First-principles data

Q: What does r2SCAN on HSE06 geometries give for the Ga$_\text{Al}$–Y$_\text{Al}$ center in wurtzite aluminium nitride (space group P6$_3$mc, hexagonal) (charge +1, spin 1/2, about C1 symmetry, nucleus: Al with 4 N at 1.85 to 1.91 Å, 1.91 Å from the atom with the most spin)?
A: The ²⁷Al quadrupolar coupling constant is 6.87 MHz and the spin density integrated over the atom's Voronoi cell is -0.006 electrons.